DFT results

clean TiO2 anatase (101), ordered monolayer of the phosphonic acid C11H25O4P (R-PO(OH)2 → RPO3H* + H*, R = 11-hydroxyundecyl, H* on a surface anion), 3.45 molecules per nm², 2 per cell by rev-vdW-DF2 (remark: this kind of calculation missed its lab check; such tilts were far too large) => average tail tilt angle from the surface normal 52.5 °
clean Cu(111), ordered monolayer of the phosphonic acid C6H6F9O3P (R-PO(OH)2 → RPO3H* + ½ H2, R = 1H,1H,2H,2H-perfluorohexyl), 3.64 molecules per nm², 2 per cell by rev-vdW-DF2 (remark: this kind of calculation missed its lab check; such tilts were far too large) => average tail tilt angle from the surface normal 30.5 °
Al2O3(0001) (α phase, clean surface), ordered monolayer of the thiol C12H10S (R-SH → RS* + H*, R = biphenyl-4-yl, H* on a surface anion), 3.41 molecules per nm², 2 per cell by rev-vdW-DF2 (remark: this kind of calculation missed its lab check; such tilts were far too large) => average tail tilt angle from the surface normal 49 °
pristine m-HfO2(001), ordered monolayer of the phosphonic acid C12H11O3P (R-PO(OH)2 → RPO3H* + H*, R = biphenyl-4-yl, H* on a surface anion), 2.53 molecules per nm², 2 per cell by rev-vdW-DF2 (remark: this kind of calculation missed its lab check; such tilts were far too large; protons moved, so the layer isn't quite the equation's product; includes a rearrangement of the surface) => average tail tilt angle from the surface normal 57.5 °